## BaSrSnBiO6 (F-43m)
TPSS results
density of states N(E) averaged over approximately EF ± 0.4 eV: 0.109 states/eV per atom

## Co3Al4 (R3m), Ni dopant on a Co site (NiCo) (site 3 of 3), Ni doping level: 16.7%
optPBE-vdW results
density of states N(E) averaged over approximately EF ± 0.4 eV: 0.757 states/eV per atom
spin polarisation in the vicinity of the Fermi level: -32.43 %
net magnetic moment of the simulation cell (spin only): 5.076 μ_B
largest single-site spin moment (m_max): 1.303 μ_B

## CaIrPtSi2 (Cmme), Ag substituting for Ir, 1 in 6
PBEsol results
density of states N(E) averaged over approximately EF ± 0.4 eV: 0.365 states/eV per atom

## PbSn2HgTe4 (P2/m), neutral Pb-on-Hg antisite (PbHg), supercell size: 32 atoms
HISS results
density of states N(E) averaged over approximately EF ± 0.4 eV: 0.170 states/eV per atom

## Sc2HfZn6 (P6/mmm), neutral Hf-on-Sc antisite (HfSc), supercell size: 27 atoms
r²SCAN+SOC results
density of states N(E) averaged over approximately EF ± 0.4 eV: 0.606 states/eV per atom

## Au2AgCuIn2 (P-4m2), neutral H at an interstitial site (H(i)), supercell size: 24 atoms
PBEsol results
density of states N(E) averaged over approximately EF ± 0.4 eV: 0.352 states/eV per atom

## Ti4ZnAl11 (P4mm)
r²SCAN+SOC results
density of states N(E) averaged over approximately EF ± 0.4 eV: 0.337 states/eV per atom

## LaYRh2Ge4 (C2/m)
vdW-DF3-opt2 results
density of states N(E) averaged over approximately EF ± 0.4 eV: 0.442 states/eV per atom

## La4Cu3S4O4 (Fmm2), neutral Cu vacancy (VCu) (site 1 of 2), supercell size: 30 atoms
HISS results
density of states N(E) averaged over approximately EF ± 0.4 eV: 0.314 states/eV per atom

## Hf2V2C3 (C2/m)
HSEsol results
density of states N(E) averaged over approximately EF ± 0.4 eV: 0.280 states/eV per atom

## Mg8PdAu2 (Immm), In dopant on a Mg site (InMg) (next to 2 Au, 8 Mg and 2 Pd), sublattice concentration 1/32
SOGGA results
density of states N(E) averaged over approximately EF ± 0.4 eV: 0.331 states/eV per atom

## V12IrRh3 (Fm-3)
r²SCAN results
density of states N(E) averaged over approximately EF ± 0.4 eV: 0.826 states/eV per atom
mixing energy relative to V3Ir and V3Rh in the Pm-3n structure: 0.218 meV/atom

## Nb3VTe8 (R-3m)
rVV10 results
remark: not the ground state
density of states N(E) averaged over approximately EF ± 0.4 eV: 0.622 states/eV per atom
spin polarisation in the vicinity of the Fermi level: 8.07 %
polycrystalline shear modulus in the Voigt-Reuss-Hill approximation: 18.35 GPa
Hill Young's modulus EH: 46.43 GPa
elastic tensor component C11: 82.48 GPa
elastic tensor component C12: 17.52 GPa

## LaTi2Rh2 (I4/mmm), Lu dopant on a La site (LuLa), sublattice concentration 1/5
r²SCAN+rVV10 results
density of states N(E) averaged over approximately EF ± 0.4 eV: 0.862 states/eV per atom

## ZrRu3C (R-3m)
MS1 results
density of states N(E) averaged over approximately EF ± 0.4 eV: 0.306 states/eV per atom

## TiW2AlC2 (P63/mmc), Ga dopant on an Al site (GaAl), sublattice concentration 1/8
PBEsol results
density of states N(E) averaged over approximately EF ± 0.4 eV: 0.413 states/eV per atom